When InGa3Te2Se2 (space group Cm) is calculated with MS0, the mean electron mass is 0.13 electron masses.
When the (11-20) face of scandium zirconium nitride ScZrN2 (space group R-3m) (8.0 Å thick layer) is calculated with HSE12s (remark: doubtful: it includes the strain energy of another functional's geometry), the surface energy is 3.1 J/m².
When the (10-10) face of yttrium nickel germanide YNi2Ge (space group P6_3/mmc) (7.0 Å thick layer) is calculated with hybrid DFT (HSE06), the density of states within about 0.2 eV of the Fermi level is 0.485 states/eV per atom.
We ran DFT (r2SCAN) on neutral O_i in tungsten phosphide W2P3 (space group C2/m) (30 atoms per supercell) and found that its largest shift of a host atom is 0.851 Å.
When the (110) face of intermetallic FeCo5 (space group P4/mmm) (3.5 Å thick layer) is calculated with DFT (r2SCAN), the density of states within about 0.2 eV of the Fermi level is 0.806 states/eV per atom, the spin polarisation near the Fermi level is -65.49 % and the largest spin moment on one atom is 3.077 μB.
We ran MACE-MPA-0 (machine-learned potential) on Ba3Mg2Zn (space group P4/mmm) (remark: without LO-TO splitting) and found that its top optical phonon is 146 cm⁻¹.
When the yttrium indium tin selenide YIn2SnSe4 (space group P2/m) is calculated with optB88-vdW, the density of states within about 0.4 eV of the Fermi level is 0.330 states/eV per atom.
When the (110) face of Mg2SeTe (space group I-42d) (17.5 Å thick layer) is calculated with DFT (r2SCAN), the surface energy is 0.4 J/m².
We ran DFT (r2SCAN) on Ga_Al (site 3 of 3) in intermetallic Sc6InAl5 (space group C2/m) (site fraction 1/10) and found that its density of states within about 0.4 eV of the Fermi level is 0.503 states/eV per atom.
We ran DFT (LDA) on intermetallic MoCuAl4 (space group I4/mmm) and found that its density of states within about 0.4 eV of the Fermi level is 0.181 states/eV per atom.
When Li substituting for Cu in AgCuIn4 (space group Fmmm) (1 in 4) is calculated with DFT-PBEsol, the substitution energy is -0.5 eV.
We ran hybrid DFT (HSE06) on a freestanding sheet of BiSb2GaTe6 (space group P1) (1-layer-thick film) (remark: doubtful: this k-mesh is coarse for a metal) and found that its electron affinity is 4.4 eV.
When neutral v_Ti in intermetallic Ti4Pd4Zn (space group I4/mmm) (27 atoms per supercell) is calculated with DFT (r2SCAN), the density of states within about 0.4 eV of the Fermi level is 0.872 states/eV per atom.
We ran DFT (LDA) on La_Sr in intermetallic SrPt2In2 (space group P2_1/m) (25% La-doped) and found that its density of states within about 0.4 eV of the Fermi level is 0.500 states/eV per atom.
We ran DSH on thortveitite-type indium pyrosilicate and found that its theoretical widest gap near the Fermi level is 6.479 eV and its theoretical gap between filled and empty levels is 6.479 eV.
When Al_Zn in intermetallic RhPt2Zn4 (space group I4/mmm) (25% Al-doped) is calculated with DFT (LDA), the density of states within about 0.4 eV of the Fermi level is 0.268 states/eV per atom.
When Se_S (site 3 of 4) in tantalum niobium tungsten sulfide TaNb2WS8 (space group P-6m2) (site fraction 1/32) is calculated with GFN1-xTB (tight binding) (remark: doubtful: the cells may differ in a second way, such as a distortion that only some of them made, so their differences needn't come from the stated change), the density of states within about 0.4 eV of the Fermi level is 0.670 states/eV per atom.
When the (110) face of intermetallic NbCr (space group Pm-3m) (6.5 Å thick layer) is calculated with rVV10, the net moment is 0.5 μB per atom.
When Pb4SnSe2Te3 (space group Imm2) is calculated with hybrid DFT (HSE06), the volume is 32 Å³ per atom.
We ran DFT (LDA) on MnAl12 (space group Im-3) and found that its density of states within about 0.4 eV of the Fermi level is 0.302 states/eV per atom.
When B_C in MAX-phase Ti2GaC (site fraction 1/8) is calculated with vdW-DF3-opt1, the substitution energy is 1.6 eV.
When MgCu2SiSe3Te (space group Cm) is calculated with hybrid DFT (HSE06), the volume is 24 Å³ per atom.
We ran DFT (r2SCAN) on the (010) face of titanium cobalt arsenide TiCoAs (space group Pnma) (5.5 Å thick layer) and found that its density of states within about 0.2 eV of the Fermi level is 1.079 states/eV per atom.
We ran DFT-PBEsol on AlGaNb2O8 (space group P-1) and found that its energy of formation is -2.7 eV per atom.
When InCdTiCl6 (space group P312) is calculated with HSEsol, the net moment is 0.1 μB per atom.
When the (110) face of intermetallic Ni2CuAl3 (space group P4/mmm) (6.1 Å thick layer) is calculated with DFT (r2SCAN), the surface energy is 1.6 J/m².
We ran DFT-PBEsol on Rb2PoBr6 (space group I4/m) and found that its theoretical widest gap near the Fermi level is 2.549 eV and its theoretical gap between filled and empty levels is 2.549 eV.
When neutral v_Ir in hafnium iridium germanide HfIrGe (space group P6_3mc) (36 atoms per supercell) is calculated with hybrid DFT (HSE06), the density of states within about 0.4 eV of the Fermi level is 0.408 states/eV per atom.
When Ca2SnSiO6 (space group C2/m) is calculated with DFT (r2SCAN), the energy of formation is -2.7 eV per atom.
When Ba8Rh2AsP (space group P-1) is calculated with DFT (LDA) (remark: doubtful: it includes the strain energy of another functional's geometry), the energy of formation is -0.4 eV per atom.
When Zn_Cu in intermetallic Pd7Cu (space group Fm-3m) (site fraction 1/4) is calculated with PBEsol+DMFT, the largest lasting moment of a d shell in the paramagnet is 0.105 μB and the largest instantaneous moment of a d shell is 0.706 μB.
When Nb2CSTe (space group P3m1) is calculated with SevenNet-l3i5+D3(BJ) (machine-learned potential), the elastic constant C44 is 3.00 GPa and the Poisson's ratio (Hill average) is 0.367.